DFT results

formula; symmetry; case; functional; remark; result
LaZnSi; No. 194; -; r²SCAN; -; "lattice constant a 4.201 Å; c 8.846 Å"
In4S2Se3Te; Pm; sheet, 1 layer; rVV10; doubtful; electron affinity χ 5.7 eV
HfNiSi2; P4/nmm; -; PET-OMat-S (machine-learned potential); -; incompressibility 141 GPa
ordered PtS0.25SeTe0.75; No. 6; -; HISS; -; computed E_g 0.0 eV
Co5Ni3Ag2; P3m1; Rh substituting for Co (site 5 of 5), 20% Rh; r²SCAN+rVV10; -; "mean density of states in a window of roughly ±0.4 eV centred on E_F 0.825 states/eV per atom; degree of spin polarisation around E_F -62.63 %; total spin moment per cell 10.37 μ_B; max. atomic spin moment m_s 2.045 μ_B"
V5W2Cr; No. 139; (1 0 0) surface plane, 6.3 Å thin film; HISS; -; computed E_g 0.0 eV
MnAgIn2Se4; No. 121; Sb_{Se}, 1 out of 16; r²SCAN; -; substitution energy 0.6 eV
rhombohedral Sb; R-3m; Mg substituting for Sb, 1 in 32; r²SCAN+SOC; -; mean density of states in a window of roughly ±0.4 eV centred on E_F 0.203 states/eV per atom
ordered MgHf0.25Zr0.75RhGa; No. 215; -; WC; doubtful: it includes the strain energy of another functional's geometry; ΔE_mix vs. F-43m MgHfRhGa and F-43m MgZrRhGa -0.107 meV/atom
TaWO4; No. 8; -; optB88-vdW; -; computed E_g 0.0 eV
Co5Ni3; I-4m2; Al substituting for Co (next to 6 Co and 6 Ni), 1 in 20; vdW-DF2; -; "mean density of states in a window of roughly ±0.4 eV centred on E_F 1.149 states/eV per atom; degree of spin polarisation around E_F -54.83 %; total spin moment per cell 35.67 μ_B; max. atomic spin moment m_s 1.620 μ_B"
LaScSe2; No. 166; (11-20) surface plane, 15.9 Å thin film; r²SCAN+D3(BJ)+SOC; -; computed E_g 0.0 eV